{"compound": "polar Pca2₁ phase of ZrO₂ with 12.5 cat.% Sc and 6.25 cat.% Mo", "system": "cell relaxed to zero stress, single Zr₂₆Sc₄Mo₂O₆₄ SQS, all units switched together via the tetragonal structure", "method": "GGA-PBEsol", "remark": "the same calculation in r2SCAN+rVV10 missed its lab check; real films switch at far lower fields", "forward-switching intrinsic Ec, from the steepest gradient of the energy–polarization path [MV/cm]": 7.3, "intrinsic Ec from the steepest slope of the path (backward) [MV/cm]": 7.0}
{"compound": "F on O's site in amorphous InGaZnO4 of low density (4.75 g/cm³)", "system": "at an O site originally bonded to Zn at 1.95 Å, Zn at 2.00 Å, Zn at 2.05 Å, In at 2.06 Å", "method": "HSE06 (relaxed in HSE06)", "remark": "a learned potential made the glass; not checked against measurements; one site in one model", "Fermi level, counted upwards from the conduction band minimum, at which the ion takes two electrons and parts into a neutral O vacancy and a distant ion (charge +1) [eV]": 0.51}
{"compound": "single O atom inserted into amorphous W₃₉Si₂₃N₃₈", "system": "single cell, most stable site, neighbours Si 1.61, Si 1.62, N 2.50 Å, no ZPE", "method": "r²SCAN", "remark": "not checked against measurements; a site's energy may be too low, if the glass itself settled; a cell of the glass isn't fully settled; a most stable site has a host atom moved to another place, and a lower one may have been missed; a learned potential made the glass", "lowest site solution energy per atom referenced to gaseous O₂ in its triplet state [eV]": -3.67}
{"compound": "cluster of 3 Co atoms on adsorbate-free Si(100) in the p(2×2) buckled-dimer reconstruction", "system": "most stable isomer lying flat on the surface", "method": "r2SCAN+rVV10", "remark": "an atom lies within the surface; the flat form isn't level", "Q_Bader of the cluster [e]": -0.69, "net Hirshfeld spin moment of the cluster [μ_B]": 4.0, "adhesion energy relative to the free cluster frozen in its supported geometry (positive = bound) [eV]": 8.58}
{"compound": "wurtzite aluminum nitride", "system": "N vacancy neighboring a substitutional Y impurity at the Al site (V_N–Y_Al), charge +2, spin 1/2, about Cs symmetry, nucleus: Al with 4 N at 1.82 to 2.22 Å, 3.82 Å from the atom with the most spin", "method": "HSE", "aluminum-27 nuclear quadrupole coupling eQV_zz/h [MHz]": 23.3, "η": 0.17, "Voronoi spin population of the atom [electrons]": 0.051, "PAW-sphere s spin population of the atom [electrons]": -0.001, "p contribution to the site's PAW-sphere spin magnetisation [electrons]": 0.002, "d-orbital spin population in the atom's PAW sphere [electrons]": 0.003}
{"compound": "a free-standing (110) film of 2 cation layers cut from rutile (P42/mnm) SnO2", "system": "bare", "method": "r2SCAN+rVV10", "remark": "not checked against measurements", "mean cation Bader charge QB in cation layer 1 from the surface, averaged over the upper and lower faces [e]": 2.52}
{"compound": "zincblende indium phosphide", "system": "P vacancy neighboring a substitutional Mg impurity at the In site (V_P–Mg_In), charge +1, spin 1/2, about C3v symmetry, nucleus: P with 4 In at 2.55 to 2.56 Å, 6.29 Å from the atom with the most spin, mean of 3 alike", "method": "r2SCAN on HSE06 geometries", "remark": "this charge is never the stable one", "Voronoi spin population of the atom [electrons]": 0.009}
{"compound": "amorphous In2O3", "system": "O atom (bonded to 4 In; 3.00 Å from the defect) at an O vacancy holding two H (charge +2; as one H on metal and a hydroxyl; the missing O was bonded to 4 In; nearest metals In at 2.1 Å, In at 2.1 Å, In at 2.4 Å, In at 2.6 Å and In at 3.5 Å)", "method": "r²SCAN", "remark": "not checked against measurements; a learned potential made the glass; without the cell's charged background, about 0.2 eV higher per unit of positive charge; with the core hole its sign may differ", "initial-state contribution to the O 1s binding energy shift from the average over O atoms in the defect-free film [eV]": 0.81, "O 1s binding energy shift in the initial-state approximation, relative to the same atom without the defect [eV]": 0.18}
{"compound": "one Ca atom on free-standing monolayer 1H-MoS2 with three empty S columns about one ring", "method": "RPBE on r2SCAN+rVV10 geometries", "remark": "the same calculation in r2SCAN+rVV10 missed its lab check", "transition-state energy for penetration relative to the free atom [eV]": -0.89, "transition-state energy for passing through the sheet, relative to an adatom on the pristine sheet [eV]": -0.14}
{"compound": "c-boron arsenide", "system": "substitutional Ni impurity at the B site (Ni_B), most favourable atomic arrangement for each defect charge", "method": "r²SCAN", "remark": "not checked against measurements", "lowest diagonal component of the elastic dipole tensor in its principal axes, for charge state -2 and a Fermi level at the valence band edge (positive if it swells the crystal) [eV]": 3.4, "middle eigenvalue of the elastic dipole tensor, charge state -2, EF at the valence band maximum (positive for lattice expansion) [eV]": 11.2, "maximum principal elastic dipole, charge -2, EF − E_VBM = 0 (positive for expansion) [eV]": 11.2}
{"compound": "4H-silicon carbide", "space_group": "P6₃mc", "system": "C vacancy neighboring a substitutional Sc impurity at the Si site (V_C–Sc_Si), 4H polytype, charge 0, spin 1/2, on the hexagonal site of C and the quasi-cubic site of Si, about Cs symmetry, nucleus: C with 4 Si at 1.87 to 1.90 Å, 4.9 Å from the atom with the most spin, mean of 2 alike", "method": "HSE", "isotropic ¹³C hyperfine coupling constant [MHz]": 19.4, "b(¹³C) (where A∥ = a + 2b) [MHz]": 2.86, "Voronoi spin population of the atom [electrons]": 0.032, "PAW-sphere s spin population of the atom [electrons]": 0.003, "p contribution to the site's PAW-sphere spin magnetisation [electrons]": 0.013}
{"compound": "oxidation of the Si–Ge bond in the SiGe cluster model SiH₂(GeH₃)-GeH₃ by HO₂⁻ in water", "system": "6 more waters included explicitly, 1 mol dm⁻³ etchant, oxidation proceeds stepwise", "method": "ωB97M-V/C-PCM//B3LYP-D4", "remark": "this method missed its lab check; ωB97M-V's barriers for Ge and SiGe are far above those from measured etch rates", "effective activation Gibbs energy at 25 °C (maximum rise above the lowest preceding minimum, reactants included) [kJ/mol]": 50.3, "decadic logarithm of the Eyring–Polanyi rate per bond in s⁻¹ at 25 °C with etchant at 1 mol dm⁻³": 4.0}
{"compound": "hexagonal AlTi₂C", "space_group": "P6₃/mmc", "system": "N trapped at a vacancy of Ti, N adjacent to 2 Al and 2 Ti, one Al_Ti antisite formed by Al vacating its own site", "method": "r²SCAN", "energy quantum of the softest of the three localised nitrogen vibrations with the host held fixed [meV]": 42, "second-lowest of the three local vibrational mode energies of N (host atoms fixed) [meV]": 51, "highest N vibrational frequency ħω in the rigid-lattice approximation [meV]": 66}
{"compound": "hydroxylated α-Al₂O₃(0001) (15.3 bridging OH nm⁻²)", "system": "reaction O-H* + Al(acac)3 → O-Al(acac)2* + Hacac (first ligand exchange), A_cell = 1.37 nm²", "method": "r2SCAN+rVV10", "remark": "crowded by its periodic images; other bonds change too", "ZPE correction to the activation energy relative to the adsorbed state [eV]": -0.11, "ZPE correction to the TS energy (relative to separated reactants) [eV]": -0.13}
{"compound": "rhombohedral lanthanum aluminate", "space_group": "R3̄c", "system": "O vacancy (V_O), total magnetic moment 1 μB for q = +1 and 0 μB for q = 0", "method": "DD-r2SCAN", "remark": "such values missed their lab check", "lattice relaxation energy in charge state +1, starting from the relaxed structure of charge state 0 [eV]": 1.09, "Huang–Rhys factor in charge state +1, starting from the geometry of charge state 0": 23, "effective phonon energy at charge +1, +1/0 configuration coordinate [meV]": 40, "lattice relaxation energy in charge state 0, starting from the relaxed structure of charge state +1 [eV]": 1.03, "Huang–Rhys factor in charge state 0, starting from the geometry of charge state +1": 22, "effective phonon energy at charge 0, +1/0 configuration coordinate [meV]": 40}
{"compound": "B3 (zinc blende) AlN with 8.33% of the anion sites substituted by P", "system": "Al₄₈P₄N₄₄ supercell, cell shape and volume relaxed to zero stress", "method": "r2SCAN+rVV10", "remark": "not checked against measurements", "energy difference from the wurtzite phase, E − E_wurtzite [meV per formula unit]": 44.8}